Computed values

Compound, System, Functional, Remark, Result
pair of neutral Li and Ni atoms in vacuum, "lowest state found, referenced to the free atoms", scalar-relativistic CCSD(T), "not checked against measurements; less sure, as one determinant describes the pair poorly", interaction energy (1 Å apart) 11.67 eV; interaction energy (1.1 Å apart) 7.217 eV; interaction energy (1.2 Å apart) 4.630 eV; interaction energy (1.3 Å apart) 2.921 eV
pair of neutral C and Ge atoms in vacuum, "lowest state found, referenced to the free atoms", scalar-relativistic Hartree-Fock, not checked against measurements, interaction energy (0.9 Å apart) 50.54 eV; interaction energy (1 Å apart) 31.90 eV; interaction energy (1.1 Å apart) 19.65 eV; interaction energy (1.2 Å apart) 11.44 eV; interaction energy (1.3 Å apart) 6.169 eV; interaction energy (1.4 Å apart) 2.429 eV